DFT results

crystal & case & theory & remark & result \\
\hline
melt-quenched amorphous InGaZnO$_{4}$ (quench rate 3 K/ps) & O atom (bonded to 2 In and 2 Zn; 2.80 Å from the defect) at an O vacancy holding two H (charge +2; as one H on metal and a hydroxyl; the missing O was bonded to 2 In, 1 Ga and 1 Zn; nearest metals Ga at 1.9 Å, Zn at 2.1 Å, In at 2.3 Å, In at 2.5 Å and Zn at 3.3 Å) & r2SCAN & such values missed their lab check; a learned potential made the glass & quadrupole coupling C_Q of ¹⁷O -1.94 MHz; field-gradient asymmetry η 0.63 \\
amorphous In-Ga-Zn oxide (In:Ga:Zn = 2:1:1) & O atom (bonded to 1 In, 1 Ga and 1 Zn; 3.63 Å from the defect) at an O vacancy (charge 0; the missing O was bonded to 2 In and 2 Zn; nearest metals Zn at 1.6 Å, Zn at 1.9 Å, In at 2.1 Å, In at 2.5 Å and Ga at 3.4 Å) & r2SCAN & such values missed their lab check; a learned potential made the glass & quadrupole coupling C_Q of ¹⁷O 4.51 MHz; field-gradient asymmetry η 0.55 \\
amorphous indium gallium zinc oxide with an atomic ratio of In:Ga:Zn = 5:1:6 & O atom (bonded to 2 In, 1 Ga and 1 Zn at 1.88 to 2.33 Å), non-defective cell, melt-quench realization 3 & LAK on r2SCAN geometries & such values missed their lab check; a learned potential made the glass & quadrupole coupling C_Q of ¹⁷O -2.89 MHz \\
amorphous indium gallium zinc oxide with an atomic ratio of In:Ga:Zn = 1:1:2 & O atom (bonded to 2 In and 2 Zn at 1.94 to 2.29 Å), non-defective cell, melt-quench realization 2 & r2SCAN with semicore states & such values missed their lab check; a learned potential made the glass & quadrupole coupling C_Q of ¹⁷O 1.93 MHz \\
amorphous In-Ga-Zn oxide (In:Ga:Zn = 2:3:1) & O atom (bonded to 3 Ga at 1.85 to 1.90 Å) (the higher in coupling of 2 such), defect-free, quenched sample 1 & LAK on r2SCAN geometries & such values missed their lab check; a learned potential made the glass & quadrupole coupling C_Q of ¹⁷O 5.66 MHz \\